Rh<sub>3</sub>HfB in #221 by DFT-r2SCAN -> vibrational free energy (50 K) 43 meV/atom, vibrational free energy (100 K) 39 meV/atom, vibrational free energy (200 K) 20 meV/atom, vibrational free energy (298 K) -8 meV/atom, vibrational free energy (600 K) -134 meV/atom, vibrational free energy (1000 K) -359 meV/atom
pyrite-type RuS<sub>2</sub> by DFT-r2SCAN -> vibrational free energy (50 K) 57 meV/atom, vibrational free energy (100 K) 56 meV/atom, vibrational free energy (200 K) 49 meV/atom, vibrational free energy (298 K) 33 meV/atom, vibrational free energy (600 K) -54 meV/atom, vibrational free energy (1000 K) -225 meV/atom
O3-type NaCrS2 in R-3m by DFT-r2SCAN -> vibrational free energy (50 K) 42 meV/atom, vibrational free energy (100 K) 40 meV/atom, vibrational free energy (200 K) 28 meV/atom, vibrational free energy (298 K) 6 meV/atom, vibrational free energy (600 K) -103 meV/atom, vibrational free energy (1000 K) -305 meV/atom
Zn2GeSiN4 in P21 by DFT-r2SCAN -> vibrational free energy (50 K) 85 meV/atom, vibrational free energy (100 K) 84 meV/atom, vibrational free energy (200 K) 78 meV/atom, vibrational free energy (298 K) 65 meV/atom, vibrational free energy (600 K) -6 meV/atom, vibrational free energy (1000 K) -152 meV/atom
B1 CaO by DFT-r2SCAN -> vibrational free energy (50 K) 55 meV/atom, vibrational free energy (100 K) 54 meV/atom, vibrational free energy (200 K) 46 meV/atom, vibrational free energy (298 K) 30 meV/atom, vibrational free energy (600 K) -59 meV/atom, vibrational free energy (1000 K) -235 meV/atom
Ga2Se2S in I41md by r²SCAN+rVV10 -> vibrational free energy (50 K) 32 meV/atom, vibrational free energy (100 K) 28 meV/atom, vibrational free energy (200 K) 7 meV/atom, vibrational free energy (298 K) -24 meV/atom, vibrational free energy (600 K) -162 meV/atom, vibrational free energy (1000 K) -403 meV/atom
γ-MnP<sub>4</sub> by DFT-r2SCAN -> vibrational free energy (50 K) 64 meV/atom, vibrational free energy (100 K) 63 meV/atom, vibrational free energy (200 K) 57 meV/atom, vibrational free energy (298 K) 44 meV/atom, vibrational free energy (600 K) -35 meV/atom, vibrational free energy (1000 K) -195 meV/atom
chalcopyrite GaAgS<sub>2</sub> in #122 by DFT-r2SCAN -> vibrational free energy (50 K) 35 meV/atom, vibrational free energy (100 K) 30 meV/atom, vibrational free energy (200 K) 9 meV/atom, vibrational free energy (298 K) -21 meV/atom, vibrational free energy (600 K) -157 meV/atom, vibrational free energy (1000 K) -396 meV/atom